formula  system  theory  remark  deformation energy of the substrate [eV]  ΔE_def of the adsorbate [eV]  adsorbate-slab interaction energy, excluding deformation energies [eV]  dispersion component of the adsorption energy from the nonlocal correlation functional [eV]
ZnEt2 adsorbed on bare Ge(111), with adatoms and rest atoms (2×2)  not dissociated, surface concentration 0.60E14 cm-2  r²SCAN+rVV10  at best metastable, as a reacted form is lower in r2SCAN+rVV10  0.01  0.09  -0.80  -0.37
AlMe2(OiPr) adsorbed on amorphous Al2O3 with 7.2 F per nm²  not dissociated, surface concentration 0.90E14 cm-2  r²SCAN+rVV10  one small patch, and a learned potential made the glass; the surface is metastable, as it has a lower form; a bond of the surface opens  1.61  1.07  -5.48  -0.44